First-principles data

[rev-vdW-DF2] trigonal Sn3CdO4 (P3m1): mean atomic volume = 18.5 Å³ per atom
[PBE] tetragonal K2TaNbO6 (P4mm): E_f = -2.61 eV/atom